{"formula": "PdCu6Zn", "sg": "P-6m2", "xc": "r2SCAN", "density of states within about 0.4 eV of the Fermi level [states/eV per atom]": 0.313}
{"formula": "cubic TiMnCoPt", "sg": "F-43m", "case": "Ti-site Nb, on 1 of 8 sublattice sites", "xc": "PBEsol", "density of states within about 0.4 eV of the Fermi level [states/eV per atom]": 0.909, "spin polarisation near the Fermi level [%]": -13.56, "net spin moment of the cell [μB]": 42.68, "largest spin moment on one atom [μB]": 3.531}
{"formula": "triclinic ZnCd₄S₄Se", "sg": "P1", "xc": "HSE06", "calculated band gap [eV]": 2.12}
{"formula": "hexagonal Mg₆In₂Ga", "sg": "P-62m", "xc": "r2SCAN+SOC", "density of states within about 0.2 eV of the Fermi level [states/eV per atom]": 0.326}